First-principles data

HfTe₆Ti₂ (P3̄1m), (0001) biaxial strain, ε = -3% | r2SCAN+D3(BJ) | out-of-plane strain normal to (0001): 2.800 %